Calculated properties

Formula; Symmetry; System; Method; Remark; Result; experiment
Nb2VMn3; No. 123; (110) in-plane biaxial strain of +1%; HSE06 hybrid DFT; -; lowest q = 0 optical phonon frequency ν_opt (minus sign if imaginary) 113.9 cm-1; -
Sr2Mg2SiGe; No. 99; -; DFT (PBEsol); -; "C33 70.35 GPa; C44 32.22 GPa; ν_VRH 0.205; longitudinal wave velocity of the polycrystalline aggregate 4.954 km/s; transverse sound velocity vt of the polycrystalline aggregate 3.017 km/s; ΘD (elastic) 337.8 K"; -
HfCu3S4; P-43m; on the lattice of HfAg3S4; r2SCAN meta-GGA; -; "average nearest-neighbour interatomic distance 2.445 angstrom; ⟨d⟩ from the Cu site to its 4 NNs 2.567 angstrom"; -
ScTaC2; R-3m; on the lattice of YTaC2; LDA (VWN); -; "average DOS within approximately ±0.2 eV of the Fermi level 0.163 states/eV per atom; ⟨vF⟩ 5.930 10⁵ m/s"; -
Na3O4F; No. 139; -; HSE06 hybrid DFT; -; formation energy from the elements -0.98 eV atom⁻¹; -
SrPbFeNbO6; No. 216; -; WC; "not the ground state; doubtful: it includes the strain energy of another functional's geometry"; mixing enthalpy with respect to Fm-3m Sr2FeNbO6 and Fm-3m Pb2FeNbO6 29.29 meV atom⁻¹; -
HgSn4S5; R-3m; -; B1WC; -; calculated direct gap Eg,dir 0.263 eV; -
CoAsO4; No. 12; (100) in-plane biaxial strain of -2.4%; r²SCAN+D3(BJ); -; average volume per atom 10.0 A^3/atom; -
ZrScSb; No. 129; -; HSE06 hybrid DFT; -; calculated electronic band gap 0.00 eV; -
Ruddlesden–Popper Cs3Cd2Cl7; -; -; r2SCAN meta-GGA; -; conduction-band effective mass 0.46 m_e; -
KAgF2; No. 166; -; DFT (PBEsol); -; average volume per atom 21.1 A^3/atom; -
CaPbF6; No. 148; -; G0W0+BSE; -; "exciton binding energy (lowest direct state) 3.156 eV; energy of the first bright exciton 5.320 eV; BSE refractive index at 589 nm 1.459"; -
WSn2S5Te; P3m1; -; HSE06+D3(BJ); -; formation energy from the elements -0.37 eV atom⁻¹; -
Rh2FeAl; No. 123; -; r2SCAN meta-GGA; -; average volume per atom 13.3 A^3/atom; -
ZrHfNbN3; No. 156; -; r2SCAN meta-GGA; -; lowest q = 0 optical phonon frequency ν_opt (minus sign if imaginary) 119.3 cm-1; -
InGa4P2Sb3; No. 160; external pressure of 2 GPa; PET-MAD-S 1.6 (machine-learned potential); without LO-TO splitting; highest-frequency Γ mode without LO–TO splitting 369 cm-1; -
AuPSe2; No. 1; -; r2SCAN meta-GGA; -; average DOS within approximately ±0.4 eV of the Fermi level 0.173 states/eV per atom; -
magnetite (Fe3O4); No. 227; external pressure of 15 GPa; r2SCAN meta-GGA; doubtful: the run may have ended in a false, metastable or unconverged electronic or spin state; largest on-site spin moment 3.936 Bohr magnetons; Fe3O4 (Fd-3m) at ambient pressure: ordered moment = 3.6 μB (single crystal, for Fe, 298 K, B (octahedral) site, possibly 1.2% Ti, room temperature uncertain)
Y2VFeO2Se4; No. 12; -; PBEsol+DMFT; -; "long-time d-shell moment in the paramagnet (maximum over sites) 2.092 Bohr magnetons; maximum short-time (τ = 0) d-shell moment 2.404 Bohr magnetons"; -
BeGePAs; No. 24; -; r2SCAN meta-GGA; -; "crystal density 4.184 g/cm3; average nearest-neighbour interatomic distance 2.242 angstrom; a-axis lattice constant 5.284 angstrom; unit-cell edge length b 5.299 angstrom; cell parameter along the c axis 10.63 angstrom; ⟨d⟩ from the Ge site to its 4 NNs 2.380 angstrom"; -
InAlZnO4; No. 160; -; HSE06 hybrid DFT; -; calculated electronic band gap 3.61 eV; -
HfGaAl2; No. 123; -; PET-OMat-S (machine-learned potential); -; bulk modulus K 96 GPa; -
Ba2Ca2As2O; No. 139; -; DD-r²SCANH; -; calculated electronic band gap 1.49 eV; -
Na2Li2HfO4; No. 12; -; DFT (PBEsol); -; average volume per atom 11.9 A^3/atom; -